Simulation summary

crystal; symmetry; system; functional; result
HfRe; Pm-3m; -; r²SCAN; magnetization M 0.0 μ_B/atom
Ti2HfN3; #71; -; r²SCAN; "width of the transparency window above the lowest plasmon 0.00 eV; width of the energy window where the principal components of Re ε differ in sign 0.00 eV; C*_ab 48; color coordinate L* 89; a* (+ red, − green) -6; CIE b* 47"
Al2Ca4Si2O11; #9; (11-1)-oriented surface; r²SCAN; surface energy 1.3 J/m^2
TiSCl; Pmmn; -; r2SCAN+rVV10; bulk modulus B_0 33 GPa
LaYIn6; P4/mmm; -; GGA-PBEsol; square-wire resistivity ρ (w = 8 nm, T = 300 K) 30.7 uOhm cm
BiSc2Se; #166; -; r²SCAN; "spin polarization of the current (negative for minority spin) 0.00 %; lowest Drude plasma frequency in any crystal direction 2.89 eV; free-carrier plasma frequency along the direction where it is highest 3.97 eV; ρλ product 18.3 10⁻¹⁶ Ω m²; ρ_0λ along the optimal transport axis 15.6 10⁻¹⁶ Ω m²; ρλ along the worst axis 28.3 10⁻¹⁶ Ω m²"
NbZrP; #62; -; r²SCAN; "rms group velocity of electrons at the Fermi energy 3.90 10⁵ m/s; plasma frequency ω_p along a 3.37 eV; b-axis plasma frequency 2.90 eV; unscreened plasma frequency along c 3.38 eV"
Mo2Y5O12; #12; -; r²SCAN; bulk modulus B_0 171 GPa
Mg2SrBa3Te2O12; #160; -; r²SCAN; static dielectric constant κ 15
Sc4Sb3Te; #65; (201)-oriented surface; r2SCAN+rVV10; surface energy 0.7 J/m^2
CoAs2O6; #162; -; Boltzmann equation in the hybrid HSE06; "off-diagonal share of the lattice thermal conductivity at 300 K in an HSE06 BTE calculation 1.30 %; average phonon broadening relative to mode frequency at 300 K from the BTE with the HSE06 hybrid functional 0.93 %"
Zr4NbN4; I4/m; -; linear response in r2SCAN; λ 0.48